First-principles data

1. B20 PtAl (P213, #198), +1.5% shear strain between [110] and [001]: optB88-vdW average DOS within approximately ±0.2 eV of the Fermi level 0.221 states/eV per atom, energy difference ΔE with respect to the unstrained lattice 0.739 meV per atom, shear stress τ 1.052 GPa
2. Nb2AlC (R-3m), +3% biaxial strain in the (0001) plane, other dimensions held: rMS-RPBEl average DOS within approximately ±0.2 eV of the Fermi level 0.537 states/eV per atom, average electron speed at the Fermi level 4.223 10⁵ m/s
3. Ti2Tl (I4/mmm, #139): optB88-vdW average DOS within approximately ±0.2 eV of the Fermi level 0.898 states/eV per atom, average electron speed at the Fermi level 2.667 10⁵ m/s
4. Li2IrGa (F-43m, #216): rSCAN average DOS within approximately ±0.2 eV of the Fermi level 0.276 states/eV per atom, average electron speed at the Fermi level 8.676 10⁵ m/s
5. CaLa3 (P-6m2), on the lattice of CaY3: r2SCAN-L average DOS within approximately ±0.2 eV of the Fermi level 1.609 states/eV per atom
6. Hf3Zn2In (P4/mmm, #123), +1% uniaxial strain along [001]: rSCAN average DOS within approximately ±0.2 eV of the Fermi level 0.714 states/eV per atom
7. InGaTe (P3m1, #156), +2% uniaxial strain along [0001]: r2SCAN+SOC average DOS within approximately ±0.2 eV of the Fermi level 0.313 states/eV per atom, average electron speed at the Fermi level 8.564 10⁵ m/s, energy difference ΔE with respect to the unstrained lattice 1.135 meV per atom, σ_uniaxial (tensile > 0) 0.591 GPa
8. Zr3NbN4 (I4/mmm, #139): mBEEF average DOS within approximately ±0.2 eV of the Fermi level 0.385 states/eV per atom
9. IrSnTe4 (C2/m, #12), +4.5% uniaxial strain along [001]: rev-vdW-DF2 average DOS within approximately ±0.2 eV of the Fermi level 0.469 states/eV per atom
10. VWMoRu (F-43m, #216): PBEsol average DOS within approximately ±0.2 eV of the Fermi level 0.958 states/eV per atom, average electron speed at the Fermi level 3.360 10⁵ m/s, arithmetic mean of the Voigt and Reuss shear moduli 120.7 GPa, Young's modulus (Voigt–Reuss–Hill average) 317.7 GPa, elastic stiffness constant C11 455.5 GPa, elastic stiffness constant C12 203.1 GPa
11. TiNi2Al (Fm-3m): r2SCAN average DOS within approximately ±0.2 eV of the Fermi level 0.819 states/eV per atom, average electron speed at the Fermi level 3.233 10⁵ m/s
12. AgYGaSn (Pmmm): r2SCAN+rVV10 average DOS within approximately ±0.2 eV of the Fermi level 0.330 states/eV per atom, average electron speed at the Fermi level 8.415 10⁵ m/s
13. LaAuCu4 (F-43m, #216): HSE06 average DOS within approximately ±0.2 eV of the Fermi level 0.399 states/eV per atom, arithmetic mean of the Voigt and Reuss shear moduli 22.84 GPa, Young's modulus (Voigt–Reuss–Hill average) 63.63 GPa, elastic stiffness constant C11 132.3 GPa, elastic stiffness constant C12 82.59 GPa, elastic stiffness constant C44 21.58 GPa
14. Be5Pd (F-43m, #216): TPSS average DOS within approximately ±0.2 eV of the Fermi level 0.150 states/eV per atom
15. MgPt6Si (P4/mmm, #123): HSE03+SOC average DOS within approximately ±0.2 eV of the Fermi level 0.507 states/eV per atom
16. Hf4Al (I4/m, #87): HSE06 average DOS within approximately ±0.2 eV of the Fermi level 0.897 states/eV per atom, arithmetic mean of the Voigt and Reuss shear moduli 57.46 GPa, Young's modulus (Voigt–Reuss–Hill average) 146.1 GPa, elastic stiffness constant C11 159.9 GPa, elastic stiffness constant C12 77.78 GPa, elastic stiffness constant C13 81.74 GPa
17. Al2HfZn3 (P4/mmm, #123): HSE06 average DOS within approximately ±0.2 eV of the Fermi level 0.363 states/eV per atom
18. CuAl2-type Ta2Ni (I4/mcm), +3% biaxial strain in the (001) plane: PBEsol average DOS within approximately ±0.2 eV of the Fermi level 0.960 states/eV per atom, energy difference ΔE with respect to the unstrained lattice 35.17 meV per atom, average in-plane normal stress (+ tensile, − compressive) 11.76 GPa
19. MoN (P63/mmc): HSE12 average DOS within approximately ±0.2 eV of the Fermi level 0.249 states/eV per atom
20. WOF3 (Cmcm, #63), +1.6% biaxial strain in the (100) plane: LAK average DOS within approximately ±0.2 eV of the Fermi level 0.717 states/eV per atom
21. InGa3BSb5 (R3m, #160): r2SCAN average DOS within approximately ±0.2 eV of the Fermi level 0.044 states/eV per atom
22. Y3In (P4/mmm, #123): r2SCAN average DOS within approximately ±0.2 eV of the Fermi level 1.081 states/eV per atom, average electron speed at the Fermi level 2.391 10⁵ m/s, intraband plasma frequency ω_p (isotropic average) 2.832 eV, unscreened plasma energy in the basal plane 3.005 eV, ω_p ∥ c 2.450 eV, ⟨ρλ⟩ (orientational average) 19.39 10⁻¹⁶ Ω m²
23. SrIrZn2 (R3m, #160), -4.5% biaxial strain in the (0001) plane: HSE06 average DOS within approximately ±0.2 eV of the Fermi level 0.279 states/eV per atom, average electron speed at the Fermi level 5.525 10⁵ m/s, energy difference ΔE with respect to the unstrained lattice 62.54 meV per atom, average in-plane normal stress (+ tensile, − compressive) -9.702 GPa
24. La2CrNiO6 (R-3, #148): PBEsol average DOS within approximately ±0.2 eV of the Fermi level 0.593 states/eV per atom, electron spin polarization in an energy window around E_F 99.98 %, arithmetic mean of the Voigt and Reuss shear moduli 59.20 GPa, Young's modulus (Voigt–Reuss–Hill average) 160.5 GPa, elastic stiffness constant C11 270.9 GPa, elastic stiffness constant C12 160.0 GPa